compound, system, functional, remark, result
amorphous indium gallium zinc oxide with an atomic ratio of In:Ga:Zn = 1:1:4, "O atom (neighbours Zn at 1.88 Å (which has 4 O), In at 2.06 Å (3 O), In at 2.14 Å (5 O); 2.91 Å from the defect) at an O vacancy holding one H (charge 0; as H on metal; the missing O was bonded to 2 In and 2 Zn; nearest metals In at 1.9 Å, In at 2.2 Å, Zn at 2.3 Å, Zn at 2.5 Å and In at 3.5 Å)", r2SCAN, a learned potential made the glass; it may ionize in a larger cell; this form is never the stable one in HSE06, net s spin on the atom (in its PAW sphere) 0.007 electrons; net p spin on the atom (in its PAW sphere) 0.061 electrons
amorphous InGaZnO4, "H atom (neighbours Ga at 1.64 Å (which has 4 O), In at 2.07 Å (5 O); nearest O at 2.49 and 2.49 Å) at an O vacancy holding one H (charge 0; as H on metal; the missing O was bonded to 2 In, 1 Ga and 1 Zn; nearest metals Ga at 2.1 Å, In at 2.2 Å, Zn at 2.3 Å, In at 2.3 Å and Zn at 3.3 Å)", LAK on r²SCAN geometries, a learned potential made the glass; the structure isn't a minimum in HSE06; it may ionize in a larger cell; this form is never the stable one in HSE06, net s spin on the atom (in its PAW sphere) 0.007 electrons
amorphous gallium zinc oxide with an atomic Ga:Zn ratio of 1:2, "O atom (neighbours Ga at 1.85 Å (which has 4 O), Ga at 1.90 Å (3 O), Zn at 1.94 Å (5 O); 3.06 Å from the defect) at an O vacancy (charge +1; the missing O was bonded to 1 Ga and 3 Zn; nearest metals Ga at 2.0 Å, Zn at 2.2 Å, Zn at 2.3 Å, Zn at 2.7 Å and Zn at 3.3 Å)", HSE06 on r²SCAN geometries, a learned potential made the glass; this form is never the stable one in HSE06, net s spin on the atom (in its PAW sphere) 0.007 electrons; net p spin on the atom (in its PAW sphere) 0.045 electrons
amorphous In-Ga-Zn oxide (In:Ga:Zn = 2:1:2), "O atom (neighbours In at 2.10 Å (which has 6 O), Zn at 2.17 Å (5 O), In at 2.29 Å (5 O), In at 2.35 Å (4 O); 2.88 Å from the defect) at an O vacancy (charge +1; the missing O was bonded to 2 In and 2 Zn; nearest metals In at 2.3 Å, In at 2.3 Å, Zn at 2.7 Å, Zn at 3.1 Å and In at 3.7 Å)", LAK on r²SCAN geometries, a learned potential made the glass; it may ionize in a larger cell; this form is never the stable one in HSE06, net s spin on the atom (in its PAW sphere) 0.008 electrons; net p spin on the atom (in its PAW sphere) 0.047 electrons